DFT results

B31 manganese phosphide, (001) facet, 8.8 Å slab by PBE -> vacuum work function 4.93 eV
rhombohedral AlAsInP (R3m), (11-20) facet, 6.1 Å slab by LDA -> conduction band minimum below the vacuum level 4.98 eV
CoNiTi2O6 (R3) by rigid-ion Morse (force field) -> volume 10.5 A^3/atom
cubic In₄S₃Se (Pm-3m) by AM05 (remark: doubtful: it includes the strain energy of another functional's geometry) -> excess enthalpy over a mechanical mixture of Fm-3m InSe and Fm-3m InS 7.525 meV atom⁻¹